Simulation summary

Crystal; Space group; System; Theory; Remark; Result
carbon dioxide (CO2); P42/mnm; at 1 GPa; PBEsol+D3(BJ); doubtful; harmonic average of the effective mass of holes over crystal directions 2.596 m_0
PbZn2S3; P3m1; -; GLLB-SC; -; harmonic average of the effective mass of holes over crystal directions 0.681 m_0
ordered ZnS0.6Se0.4; R3m; -2.25% uniaxial strain along [0001], other dimensions held; DFT-r2SCAN; -; "harmonic average of the effective mass of holes over crystal directions 0.424 m_0; strain energy 4.907 meV atom⁻¹; uniaxial stress (tension positive) -3.220 GPa"
AlAsSiS; P3m1; +1% biaxial strain in the (0001) plane, other dimensions held; LAK; -; "harmonic average of the effective mass of holes over crystal directions 0.581 m_0; median optical excitation energy 5.486 eV"
hydrogen chloride (HCl); Pnma; at 1.5 GPa; TASK; -; harmonic average of the effective mass of holes over crystal directions 1.661 m_0
Ba2Ag2O2Se; Immm; -; r²SCAN+D3(BJ); -; harmonic average of the effective mass of holes over crystal directions 0.963 m_0
Lu2ScAlO6; C2/m; -1.5% uniaxial strain along [010]; DFT-PBEsol; -; "harmonic average of the effective mass of holes over crystal directions 1.156 m_0; strain energy 2.028 meV atom⁻¹; uniaxial stress (tension positive) -3.925 GPa"
C10Br8; P21/c; -; r²SCAN+D3(BJ); -; harmonic average of the effective mass of holes over crystal directions 1.782 m_0
BeCdHgSe3; Cm; -; GLLB-SC; -; harmonic average of the effective mass of holes over crystal directions 0.260 m_0
C4H7BrINS2; Cc; -; r²SCAN+D3(BJ); -; harmonic average of the effective mass of holes over crystal directions 2.232 m_0
lithium hexafluorogermanate (Li2GeF6); R3; -; DFT-r2SCAN; doubtful; harmonic average of the effective mass of holes over crystal directions 6.796 m_0
CaSb2O4; I4/mmm; on the lattice of CaIn2O4; SCAN; doubtful; harmonic average of the effective mass of holes over crystal directions 1.903 m_0
ordered Ta1.5Nb0.5O3; P-1; +2.4% uniaxial strain along [100], other dimensions held; DFT-PBEsol; -; "harmonic average of the effective mass of holes over crystal directions 1.811 m_0; strain energy 6.474 meV atom⁻¹; uniaxial stress (tension positive) 6.593 GPa"
C6H9N3S2; P21; -; DFT (LDA); doubtful; harmonic average of the effective mass of holes over crystal directions 3.155 m_0
Ca4Ti3O10; I4/mmm; at 20 GPa; DFT-r2SCAN; -; harmonic average of the effective mass of holes over crystal directions 1.223 m_0
stibnite antimony(III) sulfide; -; +1.5% biaxial strain in the (100) plane; rev-vdW-DF2; -; "harmonic average of the effective mass of holes over crystal directions 0.860 m_0; strain energy 2.800 meV atom⁻¹; average in-plane stress (σxx + σyy)/2 (tensile > 0) 1.226 GPa"
Li3BiO4; I4/mmm; -; TM; -; harmonic average of the effective mass of holes over crystal directions 1.363 m_0
CaPbSeO6; P312; -; DFT-PBEsol; doubtful; harmonic average of the effective mass of holes over crystal directions 4.266 m_0
ordered AgAl0.5In0.5O2; P2/m; -; SCAN; -; harmonic average of the effective mass of holes over crystal directions 0.740 m_0
CsAuBr2; P4/nmm; -; mTASK; -; harmonic average of the effective mass of holes over crystal directions 1.364 m_0
C6H4S4; P-1; at 4.5 GPa; rVV10; doubtful: the cell isn't fully relaxed; harmonic average of the effective mass of holes over crystal directions 1.600 m_0
Al4GeSb2Se; I-42m; on the lattice of Ga4GeSb2Se; DFT-PBEsol; -; "harmonic average of the effective mass of holes over crystal directions 0.200 m_0; isotropic shear modulus μ (Hill approximation) 29.61 GPa; E_VRH 75.99 GPa; C11 84.93 GPa; C12 45.83 GPa"
C2N2O6S2; C2/c; at 6 GPa; HSE06+D3(BJ); doubtful; harmonic average of the effective mass of holes over crystal directions 4.962 m_0
PAt3; R-3; +0.75% biaxial strain in the (0001) plane; TASK; -; harmonic average of the effective mass of holes over crystal directions 0.891 m_0